## MoW₃Nb₃LaS₁₄ in P6̄, No. 174
r²SCAN+rVV10 results
mass density: 5.53 g/cm³
crystal binding energy relative to isolated atoms: 5.71 eV atom⁻¹

## AuAg₂F in R3m, No. 160
r2SCAN results
mass density: 11.58 g/cm³
decomposition energy ΔEd (compound minus competing phases): -4 meV/atom
density of states at the Fermi energy: 0.16 per eV per atom

## Ti₂PbO₆ in C2/m, No. 12
r²SCAN+rVV10 results
mass density: 6.16 g/cm³
decomposition energy ΔEd (compound minus competing phases): 20 meV/atom
crystal binding energy relative to isolated atoms: 5.91 eV atom⁻¹

## Mg2SeS in Pmmn
SCAN results
mass density: 2.94 g/cm³

## Co3CdN in Pm-3m
r2SCAN results
mass density: 9.03 g/cm³
decomposition energy ΔEd (compound minus competing phases): 77 meV/atom
crystal binding energy relative to isolated atoms: 3.91 eV atom⁻¹
density of states at the Fermi energy: 0.54 per eV per atom

## Y₄O₅Te in P3̄m1, No. 164
r2SCAN results
mass density: 5.82 g/cm³
decomposition energy ΔEd (compound minus competing phases): 98 meV/atom
crystal binding energy relative to isolated atoms: 6.76 eV atom⁻¹

## Nb₁₄Ba₁₃O₄₂ in P1̄, No. 2
r2SCAN results
mass density: 6.53 g/cm³
decomposition energy ΔEd (compound minus competing phases): 0 meV/atom
crystal binding energy relative to isolated atoms: 6.54 eV atom⁻¹
density of states at the Fermi energy: 0.24 per eV per atom

## CuSbF₆ (cuprous hexafluoroantimonate) in R3̄, No. 148
r2SCAN results
mass density: 4.18 g/cm³
decomposition energy ΔEd (compound minus competing phases): 59 meV/atom
crystal binding energy relative to isolated atoms: 3.64 eV atom⁻¹

## HfMn in Pm-3m
r2SCAN results
mass density: 10.86 g/cm³
decomposition energy ΔEd (compound minus competing phases): 142 meV/atom
crystal binding energy relative to isolated atoms: 4.80 eV atom⁻¹
density of states at the Fermi energy: 1.65 per eV per atom

## CuNa₂As in Cmcm, No. 63
r²SCAN+rVV10 results
mass density: 3.76 g/cm³
decomposition energy ΔEd (compound minus competing phases): -28 meV/atom
crystal binding energy relative to isolated atoms: 2.81 eV atom⁻¹

## GaFeCdCaO₅ in P2₁2₁2₁, No. 19
r2SCAN results
mass density: 5.44 g/cm³
decomposition energy ΔEd (compound minus competing phases): 21 meV/atom
crystal binding energy relative to isolated atoms: 4.82 eV atom⁻¹

## Ti₂Zr₄La₂N₉ in C2/m, No. 12
r2SCAN results
mass density: 6.29 g/cm³
decomposition energy ΔEd (compound minus competing phases): 111 meV/atom
crystal binding energy relative to isolated atoms: 6.63 eV atom⁻¹
density of states at the Fermi energy: 0.31 per eV per atom

## Al₆Mo₃Si₄ in P6₃/mmc, No. 194
r2SCAN results
mass density: 4.64 g/cm³
decomposition energy ΔEd (compound minus competing phases): 158 meV/atom
crystal binding energy relative to isolated atoms: 4.58 eV atom⁻¹
density of states at the Fermi energy: 0.27 per eV per atom

## Ta₂Ti in P4₂/mnm, No. 136
r2SCAN results
mass density: 12.80 g/cm³
decomposition energy ΔEd (compound minus competing phases): 49 meV/atom
crystal binding energy relative to isolated atoms: 6.82 eV atom⁻¹
density of states at the Fermi energy: 1.06 per eV per atom

## ZrNi₂Sb in Pnma, No. 62
r2SCAN results
mass density: 8.42 g/cm³
decomposition energy ΔEd (compound minus competing phases): 210 meV/atom
crystal binding energy relative to isolated atoms: 4.79 eV atom⁻¹
density of states at the Fermi energy: 0.65 per eV per atom

## W₄Mg₂CuYO₁₆ in P2/c, No. 13
HSE06 results
mass density: 7.05 g/cm³